DFT results

Compound  System  Functional  Remark  E_ads (negative for stable adsorption) [eV]
SiMe3(OEt) adsorbed on amorphous SiO2 with 4.1 F per nm²  coverage 0.69 per nm², intact  rev-vdW-DF2//r2SCAN+rVV10  not checked against measurements; one small patch, and a learned potential made the glass; the surface is metastable, as it has a lower form  -0.55